Computed values

With optB86b-vdW, we obtain for Ta₄NiIr₇ (C2/m) (-2% (001) biaxial strain) a density of states within about 0.4 eV of the Fermi level of 0.573 states/eV per atom. Calculations on face-centered cubic Ti with LDA yield a density of states within about 0.4 eV of the Fermi level of 1.561 states/eV per atom. Calculations on InGa₂ (I4₁/amd) with HISS yield a density of states within about 0.4 eV of the Fermi level of 0.377 states/eV per atom. With AM05, we obtain for CaCrOS (Cmc2₁) a density of states within about 0.4 eV of the Fermi level of 0.574 states/eV per atom and a largest spin moment on one atom of 2.847 μB. Calculations on MnPd (P4/mmm) with PBEsol yield a density of states within about 0.4 eV of the Fermi level of 0.540 states/eV per atom and a largest spin moment on one atom of 3.841 μB. In experiments on MnPd (CuAuI type, P4/mmm), the ordered moment is 4.4 μB (for Mn, 298 K, neutron diffraction). Calculations on BaSrPd₂Ag (C2) with PBEsol yield a density of states within about 0.4 eV of the Fermi level of 0.407 states/eV per atom, a highest zone-centre vibration of the computed cell of 159.4 cm⁻¹ and an energy of mixing from Sr2Pd2Ag and Ba2Pd2Ag in the Immm structure of 4.077 meV/atom. With PBEsol, we obtain for Ag2In3Sn (Fmm2) a density of states within about 0.4 eV of the Fermi level of 0.355 states/eV per atom. With r2SCAN+rVV10, we obtain for W₂S₃O₃ (C2/m) a density of states within about 0.4 eV of the Fermi level of 0.140 states/eV per atom. Calculations on Al₂PN (P4/mmm) with LDA yield a density of states within about 0.4 eV of the Fermi level of 0.178 states/eV per atom and a highest zone-centre vibration of the computed cell of 549.7 cm⁻¹. Calculations on Pt4Al7Sn (P-43m) with r2SCAN-L (remark: doubtful) yield a density of states within about 0.4 eV of the Fermi level of 0.381 states/eV per atom. With BLYP, we obtain for MoRu (Pmmn) a density of states within about 0.4 eV of the Fermi level of 1.015 states/eV per atom. Calculations on Y₃Cu₂PdIn₃ (P6̄2m) with HSE06 yield a density of states within about 0.4 eV of the Fermi level of 0.455 states/eV per atom, a shear modulus (Hill average) of 39.48 GPa, a Young's modulus (Hill average) of 102.1 GPa, an elastic constant C11 of 136.6 GPa, an elastic constant C12 of 44.78 GPa and an elastic constant C13 of 72.53 GPa.